With HSE06, we obtain for the gallium-lanthanum pair (Ga_Zr–La_Zr) in m-zirconia (charge -1, spin 1/2, about C1 symmetry, nucleus: Ga with 5 O at 1.91 to 2.05 Å, part of the defect, 2.89 Å from the atom with the most spin) (remark: this charge is never the stable one; the isotropic part lacks core polarization) an isotropic ⁶⁹Ga hyperfine coupling a of -39.9 MHz and an axial ⁶⁹Ga hyperfine coupling b (A∥ = a + 2b) of 0.47 MHz. With harmonic transition-state theory on rev-vdW-DF2, we obtain for the reaction SiH3Cl* → SiH3* + Cl* on Si-terminated PtSi(011) (axes b < a < c) precovered with 3.8 CH3 per nm² (surface cell area 1.58 nm²) (remark: this method missed its lab check on clean surfaces' barriers) a log10 of the forward rate constant in s⁻¹ (200 °C) of 6.6, a log10 of the forward rate constant in s⁻¹ (300 °C) of 7.5, a log10 of the forward rate constant in s⁻¹ (400 °C) of 8.1, a log10 of the backward rate constant in s⁻¹ (300 °C, per site at unit coverages) of -4.1 and a log10 of the reaction probability per collision from the gas (300 °C, if the layer doesn't block it) of -4.7.